Crystal  Space group  Functional  Volume [Å³/atom]
C7H14Cl2N4O2Zn  No. 2  r²SCAN+rVV10  10.0
C10H18I2O4Sn  No. 15  r²SCAN+rVV10  11.5